DFT results

MACE-MPA-0 (machine-learned potential) predicts that La9Co2NiBi3 (P-3m1) has a shear modulus (Hill average) of 14.67 GPa, a Young's modulus (Hill average) of 39.19 GPa, a highest zone-centre vibration of the computed cell of 154.0 cm⁻¹, an energy of mixing from La3CoBi and La3NiBi in the Pm-3m structure of -2.171 meV/atom, a Poisson's ratio (Hill average) of 0.336 and a longitudinal speed of sound in a polycrystal of 2.803 km/s. MACE-MPA-0 (machine-learned potential) gives NbNi4P2 (P42/mnm) a shear modulus (Hill average) of 77.30 GPa, a Young's modulus (Hill average) of 205.4 GPa, an elastic constant C11 of 273.7 GPa, an elastic constant C12 of 142.2 GPa, an elastic constant C13 of 165.4 GPa and an elastic constant C33 of 317.6 GPa. MACE-MPA-0 (machine-learned potential) gives tetragonal PdCoTi4 (P4/mmm) (remark: doubtful: it relaxed to a cell whose proportions differ from the given one's by over 8%) a shear modulus (Hill average) of 46.15 GPa, a Young's modulus (Hill average) of 126.2 GPa, an elastic constant C11 of 242.3 GPa, an elastic constant C12 of 106.8 GPa, an elastic constant C13 of 140.8 GPa and an elastic constant C33 of 172.4 GPa. MACE-MPA-0 (machine-learned potential) gives monoclinic RhLa (P21/m) a shear modulus (Hill average) of 19.40 GPa, a Young's modulus (Hill average) of 53.72 GPa, a Poisson's ratio (Hill average) of 0.384, a longitudinal speed of sound in a polycrystal of 3.517 km/s, a transverse speed of sound in a polycrystal of 1.524 km/s and an elastic Debye temperature of 177.6 K. DFT (PBEsol) predicts that rhombohedral ordered In0.5Al0.5Se (R3m) has a shear modulus (Hill average) of 29.04 GPa, a Young's modulus (Hill average) of 73.34 GPa, an elastic constant C11 of 92.70 GPa, an elastic constant C12 of 33.84 GPa, an elastic constant C13 of 29.56 GPa and an elastic constant C33 of 92.05 GPa. PET-MAD-S 1.6+D3(BJ) (machine-learned potential) predicts that ZrSn3S8 (P3m1) has a shear modulus (Hill average) of 21.68 GPa, a Young's modulus (Hill average) of 54.65 GPa, an elastic constant C11 of 131.3 GPa, an elastic constant C12 of 39.62 GPa, an elastic constant C13 of 12.02 GPa and an elastic constant C33 of 34.02 GPa. MACE-MPA-0 (machine-learned potential) gives monoclinic Ta2FeO6 (C2/m) a shear modulus (Hill average) of 51.66 GPa, a Young's modulus (Hill average) of 132.9 GPa, a Poisson's ratio (Hill average) of 0.286, a longitudinal speed of sound in a polycrystal of 4.843 km/s, a transverse speed of sound in a polycrystal of 2.649 km/s and an elastic Debye temperature of 375.2 K. PET-OMat-S (machine-learned potential) predicts that monoclinic ZnBeS2 (Cm) has a shear modulus (Hill average) of 46.09 GPa, a Young's modulus (Hill average) of 115.8 GPa, a Poisson's ratio (Hill average) of 0.257, a longitudinal speed of sound in a polycrystal of 6.477 km/s, a transverse speed of sound in a polycrystal of 3.707 km/s and an elastic Debye temperature of 475.5 K. MACE-MPA-0 (machine-learned potential) predicts that orthorhombic RuMo5Nb6 (Immm) has a shear modulus (Hill average) of 88.62 GPa, a Young's modulus (Hill average) of 238.6 GPa, a Poisson's ratio (Hill average) of 0.346, a longitudinal speed of sound in a polycrystal of 6.332 km/s, a transverse speed of sound in a polycrystal of 3.070 km/s and an elastic Debye temperature of 401.4 K. PET-OMat-S (machine-learned potential) gives Ag4Fe2Sn2Se7S (Pm) (remark: not the ground state) a shear modulus (Hill average) of 13.40 GPa, a Young's modulus (Hill average) of 36.65 GPa, a highest zone-centre vibration of the computed cell of 287.3 cm⁻¹, an energy of mixing from Ag2FeSnSe4 and Ag2FeSnS4 in the Pmn21 structure of -0.273 meV/atom, a Poisson's ratio (Hill average) of 0.368 and a longitudinal speed of sound in a polycrystal of 3.456 km/s. MACE-MPA-0 (machine-learned potential) gives orthorhombic Al2GaIn2B3P8 (P222) a shear modulus (Hill average) of 36.69 GPa, a Young's modulus (Hill average) of 96.14 GPa, a highest zone-centre vibration of the computed cell of 496.6 cm⁻¹, an energy of mixing from Ga3Al2B3P8 and In3Al2B3P8 in the P222 structure of 6.822 meV/atom, a Poisson's ratio (Hill average) of 0.310 and a Vickers hardness (empirical estimate) of 5.540 GPa. PET-OMat-S (machine-learned potential) gives CeNiAlSi3 (Cmcm) (remark: doubtful: it relaxed to a cell whose proportions differ from the given one's by over 8%) a shear modulus (Hill average) of 42.07 GPa, a Young's modulus (Hill average) of 110.4 GPa, a highest zone-centre vibration of the computed cell of 385.4 cm⁻¹, an energy of mixing from CeNiAl4 and CeNiSi4 in the Cmcm structure of -23.26 meV/atom, a Poisson's ratio (Hill average) of 0.312 and a longitudinal speed of sound in a polycrystal of 5.411 km/s. PET-OMat-S (machine-learned potential) predicts that Nb3VCr2Co2 (I4mm) has a shear modulus (Hill average) of 55.73 GPa, a Young's modulus (Hill average) of 152.5 GPa, a highest zone-centre vibration of the computed cell of 287.9 cm⁻¹, an energy of mixing from V2CrCo and Nb2CrCo in the P4/mmm structure of 24.28 meV/atom, a Poisson's ratio (Hill average) of 0.368 and a longitudinal speed of sound in a polycrystal of 5.729 km/s. PET-OMat-S (machine-learned potential) predicts that monoclinic Pt4SrSb4P2 (Cc) has a shear modulus (Hill average) of 39.69 GPa, a Young's modulus (Hill average) of 105.3 GPa, a highest zone-centre vibration of the computed cell of 335.4 cm⁻¹, an energy of mixing from SrPt4Sb6 and SrPt4P6 in the C2/c structure of 44.41 meV/atom, a Poisson's ratio (Hill average) of 0.326 and a longitudinal speed of sound in a polycrystal of 4.023 km/s. MACE-MPA-0 (machine-learned potential) predicts that Ti4GeSi (P4/mcc) has a shear modulus (Hill average) of 79.53 GPa, a Young's modulus (Hill average) of 202.8 GPa, an elastic constant C11 of 253.3 GPa, an elastic constant C12 of 114.9 GPa, an elastic constant C13 of 96.20 GPa and an elastic constant C33 of 232.7 GPa. PET-OMat-S (machine-learned potential) predicts that Cs2NiCl5 (I4mm) has a shear modulus (Hill average) of 4.73 GPa, a Young's modulus (Hill average) of 12.17 GPa, an elastic constant C11 of 14.37 GPa, an elastic constant C12 of 5.87 GPa, an elastic constant C13 of 7.64 GPa and an elastic constant C33 of 15.32 GPa. PET-OMAD-S (machine-learned potential) gives rhombohedral InSbSe2 (R-3m) a shear modulus (Hill average) of 18.10 GPa, a Young's modulus (Hill average) of 48.27 GPa, an elastic constant C11 of 71.03 GPa, an elastic constant C12 of 30.45 GPa, an elastic constant C13 of 42.70 GPa and an elastic constant C33 of 61.91 GPa. DFT (PBEsol) gives tetragonal CdMgLi2As2 (P-4m2) a shear modulus (Hill average) of 34.84 GPa, a Young's modulus (Hill average) of 85.07 GPa, an elastic constant C11 of 99.54 GPa, an elastic constant C12 of 24.32 GPa, an elastic constant C13 of 29.32 GPa and an elastic constant C33 of 92.22 GPa. vdW-DF-cx predicts that Cu2ZnSnS4 (I-42m) has a shear modulus (Hill average) of 28.43 GPa, a Young's modulus (Hill average) of 75.89 GPa, an elastic constant C11 of 98.21 GPa, an elastic constant C12 of 65.30 GPa, an elastic constant C13 of 64.97 GPa and an elastic constant C33 of 101.7 GPa. PET-OMat-S (machine-learned potential) predicts that CaCdFe2Ge4O12 (C2) has a shear modulus (Hill average) of 36.99 GPa, a Young's modulus (Hill average) of 98.23 GPa, a highest zone-centre vibration of the computed cell of 771.2 cm⁻¹, an energy of mixing from CaFeGe2O6 and CdFeGe2O6 in the C2/c structure of 0.958 meV/atom, a Poisson's ratio (Hill average) of 0.328 and a longitudinal speed of sound in a polycrystal of 5.436 km/s. PET-OMAD-S (machine-learned potential) gives monoclinic In2Ag3Ca2 (C2/m) a shear modulus (Hill average) of 16.82 GPa, a Young's modulus (Hill average) of 45.66 GPa, a Poisson's ratio (Hill average) of 0.357, a longitudinal speed of sound in a polycrystal of 3.420 km/s, a transverse speed of sound in a polycrystal of 1.611 km/s and an elastic Debye temperature of 189.3 K. DFT (PBEsol) gives monoclinic LaHO2 (P21/m) a shear modulus (Hill average) of 39.49 GPa, a Young's modulus (Hill average) of 103.8 GPa, a Poisson's ratio (Hill average) of 0.315, a longitudinal speed of sound in a polycrystal of 5.164 km/s, a transverse speed of sound in a polycrystal of 2.686 km/s and an elastic Debye temperature of 380.2 K. rev-vdW-DF2 predicts that monoclinic Sb2Te3Se2 (Cm) has a shear modulus (Hill average) of 8.38 GPa, a Young's modulus (Hill average) of 20.95 GPa, a highest zone-centre vibration of the computed cell of 193.7 cm⁻¹, a Poisson's ratio (Hill average) of 0.250, a longitudinal speed of sound in a polycrystal of 2.109 km/s and a transverse speed of sound in a polycrystal of 1.218 km/s. PET-OMAD-S (machine-learned potential) gives monoclinic Au8PdMg2 (C2/m) a shear modulus (Hill average) of 38.70 GPa, a Young's modulus (Hill average) of 106.4 GPa, a Poisson's ratio (Hill average) of 0.375, a longitudinal speed of sound in a polycrystal of 3.507 km/s, a transverse speed of sound in a polycrystal of 1.568 km/s and an elastic Debye temperature of 206.5 K. PET-MAD-S 1.6 (machine-learned potential) predicts that Nb3W (R-3m) has a shear modulus (Hill average) of 33.89 GPa, a Young's modulus (Hill average) of 94.07 GPa, an elastic constant C11 of 186.3 GPa, an elastic constant C12 of 125.5 GPa, an elastic constant C13 of 112.0 GPa and an elastic constant C33 of 188.2 GPa. PET-OMAD-S+D3(BJ) (machine-learned potential) gives triclinic H3CdSI3 (P1) a shear modulus (Hill average) of 5.55 GPa, a Young's modulus (Hill average) of 14.50 GPa and a Poisson's ratio (Hill average) of 0.306. DFT (PBEsol) gives tetragonal Pd2Ca2Sr (P4/mbm) a shear modulus (Hill average) of 18.57 GPa, a Young's modulus (Hill average) of 48.62 GPa, an elastic constant C11 of 67.63 GPa, an elastic constant C12 of 30.82 GPa, an elastic constant C13 of 34.83 GPa and an elastic constant C33 of 49.48 GPa. DFT (PBEsol) gives RbLi2AcSb2 (C2/m) a shear modulus (Hill average) of 19.63 GPa, a Young's modulus (Hill average) of 46.78 GPa, a Poisson's ratio (Hill average) of 0.191, a longitudinal speed of sound in a polycrystal of 3.181 km/s, a transverse speed of sound in a polycrystal of 1.966 km/s and an elastic Debye temperature of 205.4 K. EAM (force field) predicts that PdAu3Al (C2/m) has a shear modulus (Hill average) of 30.22 GPa, a Young's modulus (Hill average) of 84.77 GPa, a Poisson's ratio (Hill average) of 0.402, a longitudinal speed of sound in a polycrystal of 3.566 km/s, a transverse speed of sound in a polycrystal of 1.441 km/s and an elastic Debye temperature of 190.7 K. MACE-MPA-0 (machine-learned potential) gives La3RhPt2In3 (P-62m) a shear modulus (Hill average) of 27.80 GPa, a Young's modulus (Hill average) of 74.91 GPa, an elastic constant C11 of 112.9 GPa, an elastic constant C12 of 59.83 GPa, an elastic constant C13 of 72.99 GPa and an elastic constant C33 of 98.02 GPa. PET-OMat-S (machine-learned potential) gives orthorhombic ordered Cd0.75Hg0.25S (Amm2) a shear modulus (Hill average) of 17.65 GPa, a Young's modulus (Hill average) of 47.60 GPa, a Poisson's ratio (Hill average) of 0.348, a longitudinal speed of sound in a polycrystal of 3.802 km/s, a transverse speed of sound in a polycrystal of 1.834 km/s and an elastic Debye temperature of 206.3 K. SevenNet-l3i5 (machine-learned potential) predicts that monoclinic FeCsI3 (C2/m) has a shear modulus (Hill average) of 2.94 GPa, a Young's modulus (Hill average) of 7.52 GPa, a highest zone-centre vibration of the computed cell of 230.9 cm⁻¹, a Poisson's ratio (Hill average) of 0.280, a longitudinal speed of sound in a polycrystal of 1.583 km/s and a transverse speed of sound in a polycrystal of 0.875 km/s.